DFT results

We ran r2SCAN+rVV10 on As substituting for O (2-fold site) in Sr3V2O8 (space group R-3m) (1 in 16) and found that its total spin magnetic moment of the cell is 1 μB and its highest spin moment of any atom is 0.354 μB. When the GdSeO3Cl (010) surface (space group Pnma, orthorhombic) (10.5 Å slab) is calculated with BEEF-vdW, the magnetic moment per atom is 1.17 μ_B/atom. We ran PET-OMat-S (machine-learned potential) on AgInSe2 (space group Pna21, orthorhombic) and found that its formation enthalpy is -0.43 eV per atom. When AgInSe2 (I-42d) is measured, the formation enthalpy is -241.8 kJ/mol. We ran PBEsol on the VW2CN2 (11-20) surface (space group P-6m2, hexagonal) (8.5 Å slab) and found that its E_surf is 3.40 J/m².